Compound & Space group & Case & Functional & Remark & Surface energy per unit area [J m-2] \\
\hline
BeNaP (11$\bar{2}$0) surface & No. 187 & 20.1 Å thick layer & HSE06 & - & 0.97 \\
Ba4Zn2In & R-3m & (10-11) surface, 4.9 Å film & HSE06 & doubtful: it includes the strain energy of another functional's geometry & 0.38 \\
NiIr$_{2}$O$_{6}$ (001) surface & No. 136 & 13.9 Å thick layer & HSE12s & doubtful: it includes the strain energy of another functional's geometry & 1.60 \\
Ag$_{3}$CaSr (010) surface & No. 63 & 13.9 Å thick layer & r²SCAN & - & 0.56 \\
MoCuO$_{4}$-III (100) surface & No. 2 & 4.6 Å thick layer & PET-OMat-S (machine-learned potential) & not the ground state & 1.83 \\
Mo$_{8}$W$_{2}$Nb (100) surface & No. 12 & 11.2 Å thick layer & PET-OMat-S (machine-learned potential) & - & 3.39 \\
Hg$_{3}$CdSe$_{2}$Te$_{2}$ (11$\bar{2}$0) surface & No. 160 & 6.7 Å thick layer & r²SCAN & - & 0.21 \\
TiTa8 & I4/mmm & (100) surface, 4.9 Å film & PBEsol & - & 2.72 \\
BiIn$_{5}$Ag$_{2}$Ni$_{2}$ (11$\bar{2}$0) surface & No. 156 & 6.8 Å thick layer & SevenNet-0 (machine-learned potential) & - & 0.38 \\
CaFeO2Cl & C2/m & (100) surface, 18.7 Å film & r²SCAN & not the ground state & 0.74 \\
Ir$_{2}$TiCaGe (100) surface & No. 119 & 4.0 Å thick layer & PBEsol & - & 1.54 \\
RbCO$_{2}$ (010) surface & No. 55 & 11.3 Å thick layer & r²SCAN & - & 1.48 \\
C49 ZrSi$_{2}$ (100) surface & - & 9.2 Å thick layer & PBEsol & - & 2.16 \\
Ru$_{5}$VTa$_{2}$ (100) surface & No. 55 & 5.3 Å thick layer & HSE06 & doubtful: it includes the strain energy of another functional's geometry & 3.32 \\
W$_{3}$V$_{2}$Ti$_{2}$ (10$\bar{1}$1) surface & No. 166 & 11.2 Å thick layer & PBEsol & - & 2.90 \\
YbPb & P4/mmm & (110) surface, 10.0 Å film & HSE06 & doubtful: it includes the strain energy of another functional's geometry & 0.51 \\